Simulation summary

[one-shot HSE06 on r2SCAN+rVV10 orbitals and geometries] a free-standing (112) film of 10 cation layers cut from tetragonal (P42/nmc) HfO2, indexed on a 3.6 × 3.6 × 5.2 Å cell, bare (remark: not checked against measurements; it may have no barrier to the lower form; only metastable; the k-mesh can miss a band edge): VBM depth below the mean vacuum level of the two faces = 7.39 eV, average electron affinity (EA) of the top and bottom surfaces = 1.79 eV
[DFT-r2SCAN] Sb_i in amorphous Ir45Ta55, largest-void insertion with ionic relaxation, mean of the per-site values (remark: this method missed its lab check; a learned potential made the glass; single hops understate the barrier to diffusion): single-hop diffusion barrier, easiest hop = 1.62 eV
[r2SCAN+rVV10] Q³ α-cristobalite SiO2(101) surface (4.9 SiOH nm⁻²), gain peak (mostly the O-H stretch of OH bonded to Hf and Si) in the infrared difference spectrum (after less before, reacting groups only, field normal to the surface, 20 cm-1 line width) of the step O-HfCl2(OH)* + H2O → O-HfCl(OH)2* + HCl (earlier: HfCl4 binds at O-H and loses Cl as HCl, then H2O replaces the grafted group's Cl with OH, releasing HCl), cell area 1.6 nm² (remark: such values missed their lab check in r2SCAN+rVV10; the product may have lower forms): harm. freq. = 3714 cm-1
[DFT-r2SCAN] PtAl2 (Fm-3m), Ti on Al's site: Bader charge on Ti = 1.53 e, μ(Ti) = 0 Bohr magnetons, V_rel = 2.7 Å³, nearest Ti–Pt separation = 2.55 Å, nearest Ti–Al separation = 2.99 Å
[optB88-vdW//rev-vdW-DF2] reaction Ru(PhEt)(chd)* + O* → Ru(chd)* + cyclo[C(CH2CH3)(O)CHCHCHCHCH]* on Ru(0001) precovered with 5.0 O per nm², 1.59 nm² cell, PhEt: ethylbenzene, chd: 1,3-cyclohexadiene (remark: the same calculation in rev-vdW-DF2 missed its lab check on clean surfaces' barriers; the clean surface's value is doubtful; only an estimate, as no saddle converged; the clean surface's cell may differ in width): change in apparent activation energy relative to the clean surface, both measured from the gas phase = 0.81 eV
[rev-vdW-DF2] fluorine interstitial in the subsurface region of tetragonal MoSi2(112) (Si-terminated), 8 F* per cell, areal density 9.7 nm⁻², weakest-binding one moved to its minimum-energy site 2.15–4.3 Å under the surface, other F* staying adsorbed (remark: a whole plane shifted sideways, so it may depend on the slab's size): ν_min(F) (lowest of 3 modes, fixed host) = 340 cm-1, ν_mid(F) (middle of 3 modes, fixed host) = 377 cm-1, frozen-host frequency of the hardest of the three vibrational modes of the fluorine atom = 442 cm-1
[DFT-HSE06] H-decorated O vacancy near the Al2O3 interface on the Ga-terminated GaAs(001) surface, 0.1 Å into the amorphous Al2O3 from interface 1, the upper cation-terminated (001) face of GaAs against Al2O3 (remark: one site in one model; includes a wider rearrangement of the stack; a lower structure may be missing; not checked against measurements): Eb,H (positive if bound) w.r.t. interstitial H 5.5 Å into amorphous Al2O3 at EF = EC(GaAs) = 0.82 eV
[RPBE on r2SCAN geometries] pristine monoclinic ZrO2(-111), one impact of a neutral 25 eV Ar atom, perpendicular incidence, aimed 0.1 Å off the highest Zr atom, path 1.71 Å from O (at the top) and 0.10 Å from Zr (0.9 Å below the top), substrate at 0 K, at maximum force on the projectile (remark: not checked against measurements; one trajectory, not a mean): PE vs. resting slab + distant projectile = 18.70 eV
[rev-vdW-DF2] hydroxylated α-Al2O3(0001), with 15.3 bridging OH per nm², band of the antisymmetric Hf-O stretch of OH bonded to Hf (the lower in wavenumber of 2 such; one mode per cell) at the reacting site before the step O-H* + O-Hf(OH)3* → (O)2Hf(OH)2* + H2O (earlier: HfCl4 binds at O-H and loses Cl as HCl, then H2O replaces the grafted group's Cl with OH, releasing HCl (three times)), 1.4 nm² cell (remark: such values missed their lab check in r2SCAN+rVV10; less sure, as it couples to atoms that were held): harm. freq. = 522 cm-1
[rev-vdW-DF2] the reaction SiH3N(CH3)2* → N(CH3)2* + SiH3* on Si-terminated MnP-type RhSi(011) (axes b < a < c) precovered with 7.6 Cl per nm², 1.58 nm² cell: TS N···Si distance (bond cleavage) = 2.29 Å, abs(ν_imag) at the TS, rigid slab = 102 cm-1, Bader charge on the adsorbate in the transition state (net) = -0.15 e, ZPE correction to the forward barrier = -0.06 eV
[r2SCAN+rVV10] LaAlO3 glass, reaction La-O + HBr → La-Br + H-O of one molecule with one La-O bond, site picked for a low product: 2.32 Å bond, attacked La coordinated by 6 O, leaving O coordinated by 4 La at 108°, 112°, 126° to the bond (remark: this method missed its lab check on reaction energies; a learned potential made the glass; other bonds change too; the search is unsure in glasses with a metal; the molecule falls apart with no barrier; the attacked bond doesn't fully break): Gibbs free energy of reaction at 25 °C with each gas at 1 bar = -0.68 eV, Gibbs free energy of reaction at 400 °C with each gas at 1 bar = -0.08 eV, Gibbs free energy of reaction at 900 °C with each gas at 1 bar = 0.68 eV
[DFT-PBEsol] magnesium substituting for nickel at the Σ5 (310)[001] symmetric tilt grain boundary in fluorite NiSi2, one impurity atom per 0.92 nm² (remark: not checked against measurements): energy of the solute at its most stable segregation site minus that on a substitutional site in bulk NiSi2 = -2.86 eV
[DFT-HSE06] cubic diamond (C), Zr_C, global-minimum configuration found for each charge state: variation in defect formation energy with Fermi level at the top of the valence band, charge state -1, isotropic volume change of -1.5% = 727 meV, variation in defect formation energy with Fermi level at the top of the valence band, charge state -1, isotropic volume change of +1.5% = -713 meV, change in defect formation energy at -2% biaxial strain in the (001) plane, most favorable orientation, charge state -1, Fermi level at the VBM = 1353 meV, change in defect formation energy at +2% biaxial strain in the (001) plane, most favorable orientation, charge state -1, Fermi level at the VBM = -2080 meV, ΔE_form (-1% strain, uniaxial stress ∥ [110], q = -1, EF at VBM, most stable orientation) = 292 meV, ΔE_form (+1% strain, uniaxial stress ∥ [110], q = -1, EF at VBM, most stable orientation) = -517 meV
[DFT-r2SCAN] a Ga vacancy with added 2 H near the interface of Si3N4 on the polar faces of Al0.25Ga0.75N, 3.2 Å into the Al0.25Ga0.75N from interface 1, the metal face, (0001), of Al0.25Ga0.75N against Si3N4 (remark: one site in one model; not checked against measurements): binding energy (positive if bound) relative to 2 separate atoms of interstitial H 5.8 Å into the Al0.25Ga0.75N (Fermi level at mid-gap of Al0.25Ga0.75N) = 5.54 eV, binding energy (positive if bound) relative to 2 separate atoms of interstitial H 5.8 Å into the Al0.25Ga0.75N (Fermi level at the CBM of Al0.25Ga0.75N) = 4.96 eV
[DFT-HSE06] silicon dangling bond bonded to three N with Sb substituted for the silicon atom, near the interface of Si3N4 on the polar faces of GaN, 5.1 Å into amorphous Si3N4 from interface 2 (N face, (000-1), of GaN) (remark: one site in one model; a metastable level; involves a charge at which the stack's own anions bond to each other; the carrier is trapped on other atoms nearby; this method missed its lab check): thermodynamic charge transition level ε(+2/+1) referenced to the GaN valence band maximum = 1.18 eV, thermodynamic charge transition level ε(+2/0) referenced to the GaN valence band maximum = 1.05 eV
[HISS] hydrogen interstitial (H_i) in amorphous Sn-Zn oxide with Sn:Zn = 1:1, site-averaged value (remark: a learned potential made the glass; not checked against measurements; leaves out levels buried in the valence band, so may be too shallow; some of its traps are shallow in r2SCAN, and may ionise in a larger cell): occupied single-particle defect level vs. conduction band minimum, q = -1, hydroxyl adjacent to two trapped electrons = -1.48 eV
[rev-vdW-DF2] a-InGaZnO4 (6.9 OH/nm²), band of the antisymmetric N-C stretch of CH3 bonded to N (mixed with the rock of CH3 bonded to N; one mode per cell) at the reacting site before the step O-H* + O-SiMe2(NMe2)* → (O)2SiMe2* + HNMe2 (earlier: SiMe2(NMe2)2 binds at O-H and loses NMe2 as HNMe2), cell area 1.2 nm² (remark: not checked against measurements; one small patch, and a learned potential made the glass): integrated IR absorption intensity per cell, polarised along the surface normal = 0.0 km/mol
[r2SCAN+rVV10//rev-vdW-DF2] CH3CH2I* → CH2CH2I* + H* on Rh(111) already carrying 3.0 × 10¹⁴ CH2CHCH2/cm², surface cell area 1.01 nm² (remark: the same calculation in rev-vdW-DF2 missed its lab check on clean surfaces' barriers; the slab's lower magnetic state isn't used): forward barrier Ea,fwd, referenced to the adsorbed reactant = 0.94 eV, change in apparent activation energy relative to the clean surface, both measured from the gas phase = 1.12 eV
[ωB97M-V/SMD//B3LYP-D4] Hf–O bond-breaking reaction between HF2⁻ and Hf(OSiH3)2(OH)-OSiH3 (hafnium silicate in the cluster approximation) under aqueous conditions, explicit solvation by 3 further H2O, 1 mol dm⁻³ etchant, mechanism in which the metal first coordinates the new ligand (remark: this method missed its lab check; the change with temperature is unreliable; the metal has fewer neighbors than in many solids, so may react far more easily than its film; the metal may hold too few waters; ωB97M-V's barriers on metals are below measured ones; forms with a further bridge, which can be much lower, were left out): overall free-energy barrier ΔG‡ (80 °C, largest climb from the reactants or any earlier minimum) = 64.2 kJ mol⁻¹, log10 of the pseudo-first-order Eyring rate constant per bond in s⁻¹ at 80 °C and 1 mol/L etchant = 3.4
[RPBE on r2SCAN geometries] initially bare MgO(100), then modified (O replaced by 2 Cl: 2.8 per nm²), recoil ejection of Mg from the surface, kick along the outward normal to the Mg atom, which has 1 Mg-O and 3 Mg-Cl bonds to the surface and lies 0.40 Å below the highest atom, 1.41 nm² cell at 0 K (remark: not checked against measurements): energy to remove a neutral Mg atom to infinity without relaxation = 8.42 eV
[ωB97M-V//ωB97X-D3(BJ)] gaseous Re(SiCl3)Cl4 (remark: the singlet is spin-contaminated, so the true gap may be twice this; strong spin-orbit coupling is left out): singlet–triplet gap (ES − ET) = 31.0 kJ mol⁻¹
[DFT-PBEsol] nickel substituting for silicon at the Σ5 (310)[001] symmetric tilt grain boundary in fluorite CoSi2, one impurity atom per 0.89 nm² (remark: not checked against measurements; the fracture surfaces are metastable): Rice-Wang embrittlement energy per solute atom, signed negative for embrittlers and positive for cohesion enhancers, solute at its lowest-energy site on either fracture surface = -0.57 eV
[DFT-r2SCAN] a-In–Ga–Zn–O with cation ratio In:Ga:Zn = 1:3:2, O atom (bonded to 2 In and 1 Ga; 2.67 Å from the defect) at an O vacancy (charge +2; the missing O was bonded to 2 In and 1 Ga; nearest metals In at 2.2 Å, Ga at 2.8 Å, In at 3.0 Å, Zn at 3.2 Å and Ga at 3.3 Å) (remark: not checked against measurements; a learned potential made the glass; without the cell's charged background, about 0.2 eV higher per unit of positive charge; with the core hole its sign may differ): O 1s binding energy shift in the initial-state approximation, relative to the O mean in the pristine film = -0.23 eV, initial-state contribution to the O 1s binding energy shift, referenced to the same atom with no defect present = 0.35 eV
[DFT-PBEsol] Ta6 cluster on Pt(111), non-reacted adsorption configuration (remark: the same calculation in r2SCAN+rVV10 missed its lab check; a larger cell may hold a lower, longer shape; rests on an intact structure that is metastable against reacting with the surface): relative energy of the upright or heaped isomer with respect to the flat-lying isomer = 0.37 eV